Mg2SnZnO4 (space group Pm), neutral vacancy on the oxygen sublattice (next to 1 Mg, 2 Sn and 1 Zn), 32 atoms/cell by HSE06 -> average outward displacement of the defect's nearest neighbors -0.107 Å, maximum change in position of a host atom 0.327 Å